With rev-vdW-DF2//r2SCAN+rVV10, we obtain for the reaction Si* + F* + H2O(g) → Si(OH)* + HF(g) at a top Si atom (originally bonded to 3 N and 1 F) on β-Si$_3$N$_4$(0001) slab whose surface carries 6.0 F atoms and 6.0 NH species per nm² (1.50 nm² slab cell) (remark: not checked against measurements) a reaction energy of the ligand uptake step of 0.39 eV.